α-cristobalite SiO2(101) with 4.9 single silanols per nm², Zr atom (in C6H17N2OZr; bonded to 2 N and O, and to 2 O of the surface) of the adsorbed product of the step O-Zr(NEtMe)3* + H2O → O-Zr(NEtMe)2(OH)* + HNEtMe (earlier: Zr(NEtMe)4 binds at O-H and loses NEtMe as HNEtMe), coverage 0.61 per nm² by HSE06 ΔSCF on r2SCAN+rVV10 geometries (remark: its lab check passed, but had no case like this; its calibration, in a metal, may not carry over; the product may have lower forms; less sure for a transition metal in a compound) => Zr 3d5/2 core ionization energy (relative to the vacuum level of the surface with no adsorbate, calibrated using one experimental peak) 186.33 eV
silicon substituted for aluminum at the coincidence interface of Al3Sc(111) and oxygen-terminated alpha-quartz SiO2(0001), substituting on the most open Al site, one solute atom per 0.87 nm², matched at 3:4 surface cells, rotated by 30°, SiO2 strained by 1.7% and 1.7% by DFT (r2SCAN) (remark: not checked against measurements; an idealized interface, with no sites tried inside the SiO2; the partner has distorted; a lower structure may exist) => E_seg relative to a substitutional site in bulk Al3Sc (negative if bound) -0.33 eV
wurtzite aluminum nitride, substitutional titanium impurity at the aluminum site (TiAl) by r2SCAN with HSE06 band edges (remark: this method missed its lab check on levels) => zero-phonon transition energy for hole capture by the q = 0 defect 3.88 eV, lattice reorganization energy λ (h⁺ capture, initial q = 0) 0.80 eV, mean phonon energy ħω for hole capture at q = 0 84 meV, lower bound on the electron–phonon coupling strength (Huang–Rhys S) for hole capture at defect charge 0 9.5, classical NMP hole-capture barrier (initial charge state 0) 2.96 eV, full width at half maximum of the emission band at 300 K for hole capture at charge 0 0.64 eV
SiGe (F-43m) with Tl replacing 3.12% of the Ge atoms (7.3×10²⁰ cm⁻³), ordered alloy, periodic array of neutral dopants, at the undoped r2SCAN lattice, no spin-orbit coupling by HSE06 on r2SCAN geometries (remark: not checked against measurements) => number of valence-band holes per acceptor 1, calculated band gap E_g of the undoped host 1.091 eV
oxygen vacancy (V_O) in amorphous indium zinc oxide with In:Zn = 1:2, 156-atom sample no. 3 by HSE06 (relaxed in HSE06) + transition-state theory with r2SCAN prefactors (remark: a learned potential made the glass; not checked against measurements) => log₁₀(D / cm² s⁻¹) at 100 °C for E_F = E_CBM, including trapping at q = 0 -19.2, log₁₀(D / cm² s⁻¹) at 200 °C for E_F = E_CBM, including trapping at q = 0 -15.6, log₁₀(D / cm² s⁻¹) at 300 °C for E_F = E_CBM, including trapping at q = 0 -13.2, log₁₀(D / cm² s⁻¹) at 400 °C for E_F = E_CBM, including trapping at q = 0 -11.5
bare Si(100) slab with p(2×2) dimer buckling, C atom (bonded to 2 H, C and Ga; C-C 1.52 Å, C-Ga 2.04 Å) of intact adsorbed GaEt3, coverage 0.85 per nm² by PBEsol ΔSCF on r2SCAN+rVV10 geometries (remark: its lab check passed, but had no case like this; at best metastable, as a reacted form is lower) => C 1s core ionization energy (relative to the vacuum level of the surface with no adsorbate, calibrated using one experimental peak) 288.19 eV
the first transition state in the aqueous cleavage of the Si-H bond of Si(OH)2F-H by OH⁻, 3 further explicit waters, etchant at 1 mol/L, associative path; at this point: Si-O forms by ωB97M-V/SMD//B3LYP-D4 => WBI of the Si–H bond to the leaving group 0.82, central Si atomic charge (IAO) 1.73 e, q_IAO(leaving H) -0.24 e, Wiberg bond index (WBI) for the incipient Si–O bond 0.10
InEt3 adsorbed on hydroxylated wurtzite ZnO(0001), with 5.6 bridging OH per nm², coverage 0.92 per nm², intact by r2SCAN+rVV10 (remark: the slab has an unscreened polarization field; at best metastable, as a reacted form is lower in r2SCAN+rVV10; a bond of the surface opens) => shortest bond from adsorbate In to surface O 2.18 angstrom, largest Δr(In–C) upon adsorption 0.063 angstrom
gas-phase reaction MoCl5(NHMe) → MoCl5 + NHMe by a collision-limit estimate on ωB97M-V//PBE0-D3(BJ) (remark: not checked against measurements; unsure, as CCSD(T) disagrees) => log10 of the upper-bound first-order rate constant (s⁻¹) in the high-pressure limit at 200 °C 5.8, log10 of the upper-bound first-order rate constant (s⁻¹) in the high-pressure limit at 300 °C 8.1, log10 of the upper-bound first-order rate constant (s⁻¹) in the high-pressure limit at 400 °C 9.7
Si(111) with an overlayer of SiO2, Si atom (bonded to 4 O at 1.58 to 1.75 Å; 2.3 Å from the defect's centre; 2.5 Å into the amorphous SiO2 from the interface) at interstitial H (charge +1; 1.2 Å into the amorphous SiO2 from the interface) in a stack by PBEsol ΔSCF on HSE06 geometries (remark: atoms' shifts narrowly missed their lab check; one small model of the interface; a lower structure may be missing; the frozen core made Si's shifts 12% too large in test molecules; includes this model's interface dipole) => Si 2p core-level shift relative to the mean binding energy inside defect-free Si 4.49 eV, initial-state term of the Si 2p XPS chemical shift, measured from the mean peak position within the Si layer of the defect-free model 2.49 eV, Si 2p final-state shift, referenced to the mean peak position in the interior of the pristine Si 2.00 eV
cubic magnesium oxide [Fm-3m, No. 225], substitutional carbon impurity at the magnesium site (CMg) by r2SCAN with HSE06 band edges => zero-phonon line (ZPL) for electron capture at q = +2 3.68 eV, Franck–Condon relaxation energy on electron trapping by the +2 charge state 2.19 eV, mean phonon energy ħω for electron capture at q = +2 89 meV, Huang–Rhys factor S (lower bound, electron capture, q = +2) 24.5, classical NMP barrier (e⁻ capture, initial charge state +2) 0.25 eV, 300 K emission peak width (FWHM) for capture of a CBM electron by the +2 charge state 1.07 eV
amorphous phase of InGaZnO4 (3 K/ps quench), In atom (bonded to 5 O; 2.62 Å from the defect) at an O vacancy (charge +2; the missing O was bonded to 3 In and 1 Zn; nearest metals In at 2.2 Å, In at 2.3 Å, In at 2.6 Å, Zn at 2.7 Å and Ga at 3.1 Å) by LAK on r2SCAN geometries (remark: such values missed their lab check, which had only other elements; a learned potential made the glass) => quadrupole coupling constant C_Q of ¹¹⁵In 156 MHz
SiH3OC(CH3)(CHC(CH3)(O)) adsorbed on Mo(321) by detailed balance with unit sticking on RPBE//rev-vdW-DF2 (remark: the same calculation in rev-vdW-DF2 missed its lab check on binding energies; a lower, chelated state may have been missed; some starts fell apart, so it may be short-lived) => log10(k_d/s⁻¹) for desorption at 200 °C -7.3, log10(k_d/s⁻¹) for desorption at 300 °C -2.5, log10(k_d/s⁻¹) for desorption at 400 °C 0.8
amorphous oxide of In and Zn in the atomic ratio 5:1, O atom (bonded to 3 In at 2.01 to 2.09 Å), defect-free, quenched sample 1 by HSE06 on r2SCAN geometries (remark: such values missed their lab check; a learned potential made the glass) => ¹⁷O quadrupole coupling constant (C_Q) 6.46 MHz
Mg-Hf co-doped wurtzite AlN with 4.17% Mg and 4.17% Hf on the cation sites, stress-free, one quasi-random Al44Mg2Hf2N48 cell, uniform polarization reversal through the layered hexagonal structure by r2SCAN+rVV10 => cell volume per cation at the saddle point 20.13 Å³, c/a ratio at the transition state 1.303, calculated bandgap (at the transition state) 3.49 eV
amorphous multicomponent oxide with In, Ga and Zn cations in a mole ratio of 5:1:6, In atom (bonded to 5 O; 3.37 Å from the defect) at an O vacancy (charge 0; the missing O was bonded to 3 In; nearest metals In at 1.3 Å, In at 2.2 Å, In at 3.0 Å, Zn at 3.3 Å and In at 3.3 Å) by HSE06 on r2SCAN geometries (remark: such values missed their lab check, which had only other elements; a learned potential made the glass; includes a lasting rearrangement of the glass; the sign means little, as η is near 1) => quadrupole coupling constant C_Q of ¹¹⁵In -157 MHz
reaction Ru(PhEt)(chd)* → Ru(cyclo[CH2CHCHCHCHCH])(PhEt)* + H* on Ru(0001) precovered with 7.5 NH per nm², 1.59 nm² cell, PhEt: ethylbenzene, chd: 1,3-cyclohexadiene by rev-vdW-DF2 (remark: this method missed its lab check on clean surfaces' barriers; it binds differently on the clean surface) => difference in gas-referenced transition-state energy between the covered and clean surfaces (covered − clean) 0.60 eV
the reaction AlH(N(CH3)2)* → AlH* + N(CH3)2* on Al-terminated θ-CuAl2(001) by r2SCAN+rVV10//rev-vdW-DF2 (remark: the same calculation in rev-vdW-DF2 missed its lab check; the surface itself rearranges) => energy barrier for the surface reaction from the adsorbed initial state 1.15 eV
H-covered GaN(000-1), neutral O atom on N's site, H on three top atoms in four, 1.05 nm² cell by rev-vdW-DF2//r2SCAN+rVV10 (remark: r2SCAN+rVV10 missed its lab check; its electronic state is in doubt; the polar slab has an unscreened field) => segregation energy from the fifth atomic layer to the top atomic layer (a threefold site) (negative if favourable) -0.81 eV
hexagonal BeZrSi [P63/mmc, No. 194], r2SCAN structure by r2SCAN + SOC => ballistic-limit conductance per cross-sectional area, current crossing the (0001) plane 0.175 ×10¹⁵ S/m², ballistic-limit conductance per cross-sectional area, current crossing the (10-10) plane 0.164 ×10¹⁵ S/m², ballistic-limit conductance per cross-sectional area, current crossing the (11-20) plane 0.162 ×10¹⁵ S/m², ballistic-limit conductance per cross-sectional area, current crossing the (10-11) plane 0.167 ×10¹⁵ S/m²
2×1 reconstruction of the Si0.5Ge0.5 (100) surface terminated with one hydrogen per dimerized atom, reaction Ge2H6 → GeH3* + GeH3* (opening one of the surface's Si-Ge bonds), 1.22 nm² cell by r2SCAN+rVV10 (remark: this method missed its lab check on barriers; a lower path may exist; one random arrangement of the alloy) => E_a from the adsorbed state 2.44 eV, apparent activation energy relative to the separated reactants 2.08 eV
m-hafnium oxide, hydrogen interstitial defect neighboring a substitutional titanium impurity at the hafnium site (H_i–Ti_Hf), charge +1, C1 symmetry, atom: the defect's H, with 1 O, 1 Ti and 1 Hf as neighbours by DFT (r2SCAN) => Einstein wavenumber ν̃_E in the stiffest direction with the remaining atoms held fixed 3482 cm-1, middle principal Einstein frequency of the atom with the rest of the lattice held fixed 949 cm-1, lowest vibrational wavenumber from the single-atom partial Hessian (all other atoms frozen) 567 cm-1
uncharged aqueous species [ReO2F3(HF)], distorted octahedral, singlet by ωB97M-V/SMD//B3LYP-D4 with no outer waters => IAO-derived charge on the rhenium atom 2.40 e, mean q_IAO per F ligand -0.51 e, total IAO charge on coordinated HF 0.06 e, average partial charge on an oxo oxygen atom from intrinsic atomic orbital analysis -0.46 e, charge of the most positive hydrogen atom in the intrinsic atomic orbital basis 0.525 e
gas-phase fragmentation of the MoF5(SH)⁻ anion to F⁻ and neutral MoF4(SH) by ωB97M-V//ωB97X-D3(BJ) (remark: not checked against measurements) => dissociation energy at 0 K 3.82 eV
β-gallium oxide, substitutional calcium impurity at the gallium site (CaGa), on the 4i site with 6 O neighbours at a mean 2.00 Å by hybrid DFT (HSE06) (remark: a lower state may be missing; not checked against measurements) => 300 K emission peak width (FWHM) for capture of a CBM electron by the 0 charge state 0.70 eV
first intermediate in the aqueous cleavage of the Si-O bond of Si(CH=CH2)(OH)2-OSiH3 (a cluster model of a low-k film or a silane's monolayer) by HF with H3O⁺, 3 further explicit waters, etchant at 1 mol/L, its parts already together, associative path; at this point: adduct by ωB97M-V/SMD//B3LYP-D4 => WBI of the Si–O bond to the leaving group 0.49, central Si atomic charge (IAO) 1.81 e, q_IAO(leaving O) -0.99 e, Wiberg index of the Si–F bond just formed 0.48
the reaction Ta(CH3O)* → Ta* + CH3O* on Si-terminated TaSi2(10-12) by optB88-vdW//rev-vdW-DF2 (remark: the same calculation in rev-vdW-DF2 missed its lab check; the saddle has no imaginary mode on a rigid slab; the barrier may be too low, as DFT didn't follow the whole path) => energy barrier for the surface reaction from the adsorbed initial state 1.75 eV
homogeneous gas-phase ligand-transfer reaction RuOF4 + SiH3N(CH3)2 → RuO(N(CH3)2)F3 + SiH3F by PW6B95-D3(BJ)//ωB97X-D3(BJ) (remark: not checked against measurements) => enthalpy change of the reaction at 298 K -191.3 kJ/mol
reaction of the HF2⁻ anion with Si(OH)F2–OSi(OH)3 (model compound for SiO2) that cleaves the Si–O linkage in water, 3 further explicit waters, etchant at 1 mol/L, associative path by ωB97M-V/SMD//B3LYP-D4 (remark: this method missed its lab check) => electronic energy of adduct INT3 minus the sum of the electronic energies of the isolated reactants -92.8 kJ/mol, E_el(TS4, Si–O cleavage) − E_el(separated reactants) -89.3 kJ/mol, ΔE_el(separated reactants → product complex) -108.7 kJ/mol
amorphous multicomponent oxide with In, Ga and Zn cations in a mole ratio of 2:1:3, interstitial H (charge 0; as H on metal; nearest metals Zn at 1.6 Å, Zn at 1.7 Å, Zn at 1.9 Å, Zn at 3.2 Å and Zn at 3.2 Å) by LAK on r2SCAN geometries (remark: not checked against measurements; a learned potential made the glass; the structure isn't a minimum in HSE06; this form is never the stable one in HSE06) => rms width of the whole ESR spectrum from In, Ga and H hyperfine coupling 11.9 mT, residual In, Ga and H hyperfine-induced ESR width without the dominant nucleus (SD of the full spectrum about its centre) 9.1 mT, participation ratio P of the spin distribution (~160-atom cell, whole cell = 1) 0.073
cubic copper [Fm-3m, No. 225], Ti-P complex formed by replacing two Cu atoms with one Ti and one P, 108-site supercell, 4.45 Å apart, on lattice sites 4.37 Å apart, sharing 2 host neighbours by DFT (r2SCAN) => nearest P–Cu separation 2.50 angstrom, displacement of P from the ideal lattice site 0.05 angstrom
O vacancy with added H near the amorphous Al2O3/amorphous In3GaZn2O8 interface, 0.4 Å into the amorphous In3GaZn2O8 from interface 1 by DFT (r2SCAN) (remark: one site in one model; the passivant doesn't stay bonded at the defect; its depth differs with its charge; this method missed its lab check) => bond length O-H (q = +3) 0.965 angstrom, harmonic ν(O-H) at charge state +3 3767 cm-1, anharmonic oxygen-hydrogen stretching wavenumber, charge +3 3592 cm-1, harmonic O–D stretching frequency, charge state +3 2743 cm-1, anharmonic O-D stretch wavenumber at charge state +3 2649 cm-1